Simulation summary

When a dangling bond of N3≡Ga• type near the SiO2 interface with both polar faces of GaN (0.7 Å into the GaN from interface 1, the Ga face, (0001), of GaN against SiO2, total charge 0, reaction: among the atoms of Ga-H + HF, a step that breaks Ga-H and F-H and forms Ga-F, Ga-H and H-H) is calculated with RPBE (remark: one path at one site in one model; a more direct path may be much lower; an end point may not be fully relaxed; r2SCAN's zero-point terms may not suit the hybrids; not checked against measurements), the transition-state energy relative to the isolated neutral passivated site and gas-phase HF is 0.04 eV.